Computed values

Formula	Space group	System	Theory	Remark	Result	measured
Nb2MoVS8	P-6m2	Br substituting for S (site 2 of 4), 1 in 24	r²SCAN+D3(BJ)-ATM	-	substitution energy E_sub 1.00 eV	-
trigonal MgPd3Cu2	P-3m1	(10-10) slab, 3.7-Å-thick slab	hybrid DFT (HSE06)	doubtful	near-Fermi-level density of states (DOS, window half-width ≈ 0.2 eV) 0.234 states/eV per atom	-
NaAlI4	I-4	(100) surface, 7.1 Å film	DFT (PBEsol)	-	VBM depth below vacuum 6.54 eV	-
cubic Cu3TaTe4	P-43m	Bi incorporated on the Te sublattice (Bi_Te), site fraction 1/16	N12	doubtful: it includes the strain energy of another functional's geometry	substitution energy E_sub 1.89 eV	-
orthorhombic TaNb2Mo9	Immm	-	PET-OMAD-S (machine-learned potential)	-	transverse acoustic velocity v_T in polycrystalline form 2.769 km s⁻¹; Debye temperature from elastic constants 369.1 K	-
orthorhombic Ca4Al3Si	Pmm2	neutral vacancy on the Ca sublattice (V_Ca) (next to 5 Al and 2 Si), 32-atom simulation cell, with respect to the elemental phases	SCAN+rVV10	doubtful: it includes the strain energy of another functional's geometry	defect formation energy 2.63 eV	-
Cr2GaC MAX phase	P63/mmc	Na incorporated on the Cr sublattice (Na_Cr), site fraction 1/16	MACE-MPA-0 (machine-learned potential)	-	substitution energy E_sub 2.85 eV	-
tetragonal YScSn	P4/nmm	-	DFT (PBEsol)	-	lowest optical phonon frequency at Γ (imaginary shown as negative) 74.55 cm⁻¹	-
ZnSe	Pmmn	(100) surface, 4.0 Å film	PET-OMat-S+D3(BJ) (machine-learned potential)	-	surface energy per unit area 0.39 J/m²	ZnSe (F-43m): surface energy 0.6 J/m² ((110) face, fracture energy, fracture experiments)
Ba3Cr2O8	R-3m	-	DFT (r2SCAN)	doubtful: the cells may differ in a second way, such as a distortion that only some of them made, so their differences needn't come from the stated change	near-Fermi-level density of states (DOS, window half-width ≈ 0.4 eV) 0.398 states/eV per atom	-
phi-AgIn2	I4/mcm	Al incorporated on the Ag sublattice (Al_Ag), site fraction 1/8	hybrid DFT (HSE06)	-	substitution energy E_sub 0.26 eV	-
monoclinic SrCuNiF6	C2	neutral vacancy on the F sublattice (V_F) (site 3 of 3), 27 atoms/cell	LC-ωPBE	-	calculated energy gap between occupied and unoccupied states 5.047 eV; total magnetization of the cell 8 Bohr magnetons; maximum local spin moment 1.783 Bohr magnetons	-
trigonal Al4P3As	P3m1	(11-20) slab, 9.7-Å-thick slab	revTPSS	-	electron affinity 3.86 eV	-
trigonal Ti8C3P2N3	P-3m1	-	hybrid DFT (HSE06)	-	C33 480.6 GPa; C44 205.1 GPa; Poisson's ratio (Hill) 0.217	-
Fr2NaAsBr6	Fm-3m	(110) surface, 7.8 Å film	DFT (PBEsol)	-	VBM depth below vacuum 6.12 eV	-
rhombohedral ZnMn3O7	R-3	Cd incorporated on the Zn sublattice (Cd_Zn), site fraction 1/4	r²SCAN0	not the ground state	calculated width of the largest electronic gap close to E_F 4.605 eV; calculated energy gap between occupied and unoccupied states 4.605 eV; total magnetization of the cell 36 Bohr magnetons; maximum local spin moment 2.769 Bohr magnetons	-
monoclinic BaSr2CaTe4	P2/m	Bi incorporated on the Te sublattice (Bi_Te) (next to 2 Ba, 1 Ca and 3 Sr), site fraction 1/16	hybrid DFT (HSE06)	-	total magnetization of the cell 1 Bohr magnetons	-
L10 CoNi	P4/mmm	(110) slab, 5.1-Å-thick slab	DFT (PBEsol)	-	calculated band gap 0.00 eV	-
Nb4VC5	C2/m	(110) surface, 11.8 Å film	r²SCAN+SOC	doubtful: it includes the strain energy of another functional's geometry	surface energy per unit area 3.12 J/m²	-
fluorite-type PtAl2	-	-	r²SCAN+SOC	-	calculated band gap 0.00 eV	band gap 0 eV (a metal, no gap)
monoclinic CdZnSeTe	Cc	Hg incorporated on the Zn sublattice (Hg_Zn), site fraction 1/8	DFT (r2SCAN)	-	lattice parameter a 8.717 Å; length of lattice vector b 8.713 Å; length of lattice vector c 7.457 Å; mean distance between the dopant and its 4 nearest neighbours 2.739 Å; ΔV/V (per-atom volumes) 1.533 %	-
tetragonal MnCo2Al3	P4/mmm	-	HSE12s	-	near-Fermi-level density of states (DOS, window half-width ≈ 0.2 eV) 0.367 states/eV per atom; spin polarization P close to the Fermi level -48.21 %; maximum local spin moment 3.762 Bohr magnetons	-
triclinic Cu2C3S3	P-1	-	hybrid DFT (HSE06)	doubtful: the average over energy may be far from the value at the Fermi level itself, and can even change the other way	near-Fermi-level density of states (DOS, window half-width ≈ 0.4 eV) 0.113 states/eV per atom	-
orthorhombic InGa4PAs4	Imm2	(010) slab, 6.0-Å-thick slab	hybrid DFT (HSE06)	-	electron affinity 4.60 eV	-